Calculated properties

| Compound | Symmetry | Case | Method | Remark | E_form [eV] |
|---|---|---|---|---|---|
| rhombohedral Hf3Co8Cu | R3m | V_Co (q = 0), 9b site (0.17, 0.83, 0.9), under Co-rich conditions | r2SCAN | - | 1.6 |
| tetragonal Ru2Sn3 | P-4c2 | V_Ru (q = 0), 2a position, fractional coordinates 0, 0, 0.25, ruthenium-rich environment | r2SCAN | - | 1.5 |
| tetragonal CaLa2Cu2O6 | I4/mmm | V_Ca (q = 0), at the Ca-rich extreme | r2SCAN | - | 6.7 |
| orthorhombic CaCuO2 | Cmmm | V_O (q = 0), Wyckoff position 4h (0.25, 0, 0.5), in the O-rich limit | r2SCAN | Another defect let the crystal relax to a form that is 9 meV per atom lower, so the crystal is unstable at 0 K, and these numbers are for the undistorted form | 2.6 |